SnHfS₃Se (Cm, no. 8) / rVV10 (remark: doubtful: it relaxed to a cell whose proportions differ from the given one's by over 8%) / frequency of the lowest Γ-point optical mode (negative values denote imaginary frequencies): 21.92 cm-1
AuMoTa₂ (Fm3̄m, no. 225) / DFT-r2SCAN / frequency of the lowest Γ-point optical mode (negative values denote imaginary frequencies): 116.3 cm-1
TaLaCa₂O₆ (R3̄, no. 148), -1.6% (0001) biaxial strain / DFT-r2SCAN / frequency of the lowest Γ-point optical mode (negative values denote imaginary frequencies): 117.8 cm-1 / average electronic part of the relative permittivity: 4.064 / long-wavelength index of refraction (isotropic average): 2.016 / double refraction (ne − no): 0.005
Al₇N₃Sb₄ (R3, no. 146), constrained to the Ga₇N₃Sb₄ lattice / DFT-r2SCAN / frequency of the lowest Γ-point optical mode (negative values denote imaginary frequencies): 86.19 cm-1